compound; case; method; remark; result
a shorted capacitor of wurtzite GaN (0001) between SrO-ended SrVO3(001) electrodes; 8 cation planes thick, cubic perovskite SrVO3 strained to fit the film, abrupt single-domain model; r2SCAN+rVV10; "this method missed its lab check; an electrode reconstructed; sensitive to spin; carriers spilled into the film in r2SCAN+rVV10, so barriers and fields reflect a pinned band edge, not the interface; includes any change in the interface's bonding"; "electron barrier with polarization pointing away from the electrode minus that with it pointing toward the electrode 3.00 eV; effective electrode screening length (λ_eff) 0.114 Å"
short-circuited W(110)/Pca2_1-Hf0.5Zr0.5O2(001)/W(110) heterostructure; 8 cation planes thick, ordered alloy, bcc W strained to fit the film, abrupt single-domain model, polarization counted from cubic fluorite, with Ta in place of the metal of the electrode's first plane at its top interface, at the bottom electrode; r2SCAN+rVV10; "this method missed its lab check; includes any change in the interface's bonding"; "electron barrier with polarization pointing away from the electrode minus that with it pointing toward the electrode -0.54 eV; effective electrode screening length (λ_eff) -0.041 Å"
a shorted capacitor of wurtzite Al0.67Sc0.33N (0001) between Pt(111) electrodes; 8 cation planes thick, ordered alloy with zigzag chains of the rarer cation, fcc Pt strained to fit the film, single domain, with 1/3 F added for each outermost cation at its top interface, at the top electrode; r2SCAN+rVV10; "this method missed its lab check; an interface reacted; includes any change in the interface's bonding"; "electron barrier with polarization pointing away from the electrode minus that with it pointing toward the electrode 1.13 eV; effective electrode screening length (λ_eff) 0.049 Å"
ferroelectric Pca2_1 Hf0.5Zr0.5O2(001) film sandwiched between O-terminated IrO2(100) electrodes under short-circuit conditions; 8 cation planes thick, ordered alloy, rutile IrO2 strained to fit the film, abrupt single-domain model, polarization counted from cubic fluorite, with 1/2 N added for each outermost cation at its top interface, at the bottom electrode; spin-polarized r2SCAN+rVV10 on geometries relaxed without spin; "the same calculation in r2SCAN+rVV10 missed its lab check; an electrode reconstructed; includes any change in the interface's bonding"; electron barrier with polarization pointing away from the electrode minus that with it pointing toward the electrode 1.91 eV
a shorted capacitor of polar (Pca21) Hf0.5Zr0.5O2 (001) between TaC(110) electrodes; 8 cation planes thick, ordered alloy, rock-salt TaC strained to fit the film, abrupt single-domain model, polarization counted from cubic fluorite; r2SCAN+rVV10; "this method missed its lab check; includes any change in the interface's bonding"; "electron barrier with polarization pointing away from the electrode minus that with it pointing toward the electrode 1.21 eV; effective electrode screening length (λ_eff) 0.137 Å"
short-circuited Ru(0001)/Pca2_1-HfO2(111)/Ru(0001) heterostructure; 6 cation planes thick, hcp Ru strained to fit the film, abrupt single-domain model, polarization counted from cubic fluorite, with 1/2 F added for each outermost cation at its top interface, at the top electrode; r2SCAN+rVV10; "this method missed its lab check; includes any change in the interface's bonding"; "electron barrier with polarization pointing away from the electrode minus that with it pointing toward the electrode 0.33 eV; effective electrode screening length (λ_eff) 0.046 Å"
polar orthorhombic Hf0.5Zr0.5O2(111) thin film (space group Pca2_1) with platinum (111) top and bottom electrodes shorted together; 6 cation planes thick, ordered alloy, fcc Pt strained to fit the film, abrupt single-domain model, polarization counted from cubic fluorite, with Nb in place of all the outermost cations and 1/2 O added for each outermost cation at its top interface, at the bottom electrode; PBEsol on r2SCAN+rVV10 geometries; "the same calculation in r2SCAN+rVV10 missed its lab check; an electrode reconstructed; rough, as the potential in the film isn't linear; includes any change in the interface's bonding"; electron barrier with polarization pointing away from the electrode minus that with it pointing toward the electrode 0.05 eV
short-circuited Mo(110)/Pca2_1-Hf0.5Zr0.5O2(001)/Mo(110) heterostructure; 8 cation planes thick, ordered alloy, bcc Mo strained to fit the film, abrupt single-domain model, polarization counted from cubic fluorite, with Zn in place of all the outermost cations and 1 O removed for each outermost cation at its top interface, at the top electrode; LDA on r2SCAN+rVV10 geometries; "the same calculation in r2SCAN+rVV10 missed its lab check; includes any change in the interface's bonding"; electron barrier with polarization pointing away from the electrode minus that with it pointing toward the electrode 0.67 eV